Calculated properties

Crystal & Space group & System & Theory & Remark & Electronic density of states near the Fermi level (within about 0.4 eV) [states/eV per atom] \\
\hline
Nb5ZrN6 & R32, rhombohedral & +4.5% biaxial strain in the (10-10) plane & LAK & doubtful: the average over energy may be far from the value at the Fermi level itself, and can even change the other way & 0.271 \\